Simulation summary

## gamma-GaSe
r2SCAN+D3(BJ) results
lowest zone-center optical phonon frequency (negative if imaginary): 59.50 cm⁻¹